First-principles data

The (11-20) surface of HgZnSe2 in R3m (6.2 Å film) was studied in LDA, where its E<sub>vac</sub> − E<sub>CBM</sub> equals 4.4 eV.
Within SCAN, Al<sub>2</sub>Ga<sub>3</sub>NP<sub>4</sub> in Cm, #8 is found to have a computed widest DOS gap near the Fermi level E<sub>F</sub> of 0.244 eV and a computed gap between the highest occupied and lowest unoccupied levels of 0.000 eV.
A substitutional Mn impurity at the Cu site in Heusler InCu<sub>2</sub>Sc in Fm-3m, #225 (1 in 16) was studied in PBEsol, where its substitution energy equals 1.1 eV.
Within PBE, the (100) surface plane of TiNbO<sub>4</sub> in Cmmm, #65 (6.7 Å film) is found to have a vacuum work function of 4.7 eV.